Calculated properties

Q: What does DFT (r2SCAN) give for Zr2V3Bi (P63/mmc)?
A: The enthalpy of formation is -0.14 eV per atom.

Q: What does DFT (r2SCAN) give for Co₂GaAl (P4/mmm, tetragonal)?
A: The shear modulus is 108 GPa and the Young's modulus (Y) is 271 GPa.